Calculated properties

We ran r²SCAN+SOC on LaLuScAg3 [#139] (remark: doubtful: it includes the strain energy of another functional's geometry) and found that its formation enthalpy is -0.3 eV per atom.
When Ta4MnCo [#97] is calculated with DFT-PBEsol, the elastic constant C33 is 328.4 GPa, the elastic constant C44 is 57.62 GPa, the Poisson's ratio (Hill) is 0.376, the aggregate compressional wave velocity V_P is 4.571 km s⁻¹, the transverse sound velocity v_t of the polycrystalline aggregate is 2.036 km s⁻¹ and the θ_D from the mean sound velocity is 275.5 K.